Computed values

We ran r2SCAN on HSE06 geometries on a complex of Fe on the Ga site and Li on the Ga site (FeGa–LiGa) in wurtzite GaN (charge 0, spin 5/2, about C1 symmetry, nucleus: Ga with 4 N at 1.94 to 1.95 Å, 3.21 Å from the atom with the most spin) (remark: the ground state is unsure; may be spin-contaminated) and found that its ⁶⁹Ga quadrupole coupling constant is 8.06 MHz and its N↑ − N↓ in the atom's Voronoi cell is 0.020 electrons.
When an O atom (neighbours Ga at 1.85 Å (which has 4 O), Ga at 1.89 Å (4 O), Ga at 1.98 Å (5 O), In at 2.49 Å (6 O); 2.43 Å from the defect) at an O vacancy (charge +2; the missing O was bonded to 1 In, 2 Ga and 1 Zn; nearest metals In at 2.0 Å, Ga at 2.3 Å, Zn at 2.4 Å, Ga at 2.4 Å and In at 2.7 Å) in non-crystalline In–Ga–Zn oxide with [In]:[Ga]:[Zn] = 1:3:2 is calculated with r2SCAN (remark: not checked against measurements; a learned potential made the glass; includes a lasting rearrangement of the glass; without the cell's charged background, about 0.2 eV higher per unit of positive charge; with the core hole its sign may differ), the initial-state O 1s core-level shift (CLS) from the mean O binding energy in the defect-free film is 0.78 eV and the initial-state oxygen 1s core-electron binding energy minus that of the same atom without the defect is 0.74 eV.
We ran LAK with a full core hole on r2SCAN geometries on an O atom (neighbours Ga at 1.84 Å (which has 4 O), In at 2.02 Å (6 O), In at 2.10 Å (6 O); 2.98 Å from the defect) at an O vacancy (charge 0; the missing O was bonded to 2 Ga and 1 Zn; nearest metals Ga at 1.5 Å, Ga at 1.7 Å, Zn at 2.1 Å, Ga at 3.2 Å and In at 3.5 Å) in non-crystalline In–Ga–Zn oxide with [In]:[Ga]:[Zn] = 10:1:1 (broadening = 1 eV, energy calibrated to expt. ZnO peak) (remark: not checked against measurements; a learned potential made the glass; it may ionize in a larger cell) and found that its peak absorption cross section at the oxygen K edge (1st peak out of 2) is 0.97 Mb and its σ_peak (O K-edge, 2nd of 2 peaks) is 0.87 Mb.
We ran TASK on interstitial oxygen near the interface between amorphous HfO₂ and the underlying amorphous Al₂O₃ (a-Al₂O₃ side, 1.7 Å from interface 1, nearest neighbors 2 Al and 1 Hf (q = +2), 3 Al (q = -2)) (remark: one site in one model; a metastable level in HSE06; the glass itself may hold the carrier; includes a wider rearrangement of the stack; its depth differs with its charge; the same calculation in HSE06 missed its lab check) and found that its thermodynamic transition level ε(-1/-2) relative to the valence band maximum of amorphous HfO₂ is 0.84 eV.